DFT results

Task: estimate the rev-vdW-DF2 result for Al(C₂H₅)₂(iPr-amd) adsorbed on Al-terminated Ni₂Al₃(10-11) (iPr-amd: N,N'-diisopropylacetamidinate) (remark: some starts fell apart, so it may be short-lived).
Answer: ZPE change on adsorption 0 eV, Bader net charge Q_ads -1.78 e, work function change upon adsorption at one adsorbate per 1.93 nm² -0.38 eV and highest-frequency harmonic mode of the adsorbate 3027 cm-1

Q: What does rev-vdW-DF2 give for HF adsorbed on Si-terminated ZrSi2(021) (axes c < a < b)?
A: The ZPE change on adsorption is 0 eV, the Bader net charge Q_ads is -0.20 e, the work function change upon adsorption at one adsorbate per 0.92 nm² is 0.10 eV and the highest-frequency harmonic mode of the adsorbate is 2236 cm-1.